Calculated properties

Compound; Space group; Method; Shear modulus (VRH average) [GPa]; Polycrystalline Young's modulus (Hill) [GPa]; Elastic stiffness constant C11 [GPa]; Elastic stiffness constant C12 [GPa]; Elastic stiffness constant C13 [GPa]; Elastic stiffness constant C33 [GPa]
rhombohedral O6SbY3; R3; SevenNet-l3i5+D3(BJ) (machine-learned potential); 40.21; 106.1; 186.5; 109.8; 62.70; 103.8